Computed values

HISS+SOC predicts that ordered TaGa0.75Al0.25 (space group Pmm2, no. 25) (+1.5% uniaxial strain parallel to [001]) has a density of states within about 0.2 eV of the Fermi level of 0.156 states/eV per atom, an energy relative to the unstrained cell of 2.744 meV/atom and a uniaxial stress, positive in tension of 3.359 GPa. HSE03 gives AgBaCrTe3 (space group P2_1/m, no. 11) (ferromagnetic order) a largest spin moment on one atom of 3.441 μB. vdW-DF2 gives Ag3SbSn2 (space group P4/mmm, no. 123) a formation energy of 0.18 eV/atom. HSE gives Co4GeIn3 (space group P4/mmm, no. 123) (P = 10 GPa) a net magnetic moment of 0.47 μB/atom. LDA predicts that CrN4V3 (space group R-3m, no. 166) (remark: doubtful) has a density of states within about 0.2 eV of the Fermi level of 0.814 states/eV per atom and a largest spin moment on one atom of 1.571 μB. v2-sregTM gives Au2InPd7Sn2 (space group Cm, no. 8) (P = 20 GPa) a density of states within about 0.4 eV of the Fermi level of 0.373 states/eV per atom. HSE gives Ti4MoCo (space group Cmmm) a calculated band gap of 0.00 eV. PET-MAD-S 1.6 (machine-learned potential) gives ZrTi2W (space group P4/mmm) (remark: without LO-TO splitting) a highest zone-center phonon frequency of 257 cm-1. LDA+U predicts that Mg2Zn2TeS3 (space group Cm) (remark: doubtful) has a hole mass (harmonic mean over directions) of 0.448 m_e. r2SCAN+D3(BJ) predicts that C18H10Cl2N2O4 (space group P2_1/c, no. 14) has a lattice constant a of 12.08 Å, a lattice constant c of 17.48 Å, a density of 1.791 g/cm³, a mean distance to the nearest neighbour of 1.201 Å and a β of the conventional cell of 114.0 °. r²SCAN gives V4CuNi3 (space group Fmm2) (-0.75% biaxial strain in the (001) plane) a density of states within about 0.2 eV of the Fermi level of 1.064 states/eV per atom, an energy relative to the unstrained cell of 1.548 meV/atom and a mean in-plane stress, positive in tension of -2.786 GPa. HSE predicts that RaSr2Pb6As6 (space group P-31m) has a calculated smallest direct gap of 0.732 eV. LDA gives Ge3SSe2 (space group Amm2, no. 38) (biaxially strained by +1.6% in the (001) plane) a density of states within about 0.2 eV of the Fermi level of 0.069 states/eV per atom. r2SCAN-L predicts that AgAuLa2O4 (space group P-1, no. 2) (+1% uniaxial strain parallel to [010]) (remark: doubtful) has a hole mass (harmonic mean over directions) of 0.898 m_e. MS1 predicts that AlBiO3 (space group Pcca, no. 54) has a formation energy of -2.15 eV/atom. r²SCAN predicts that TiSi2-type Al2Ru has a volume of 13.7 Å³/atom.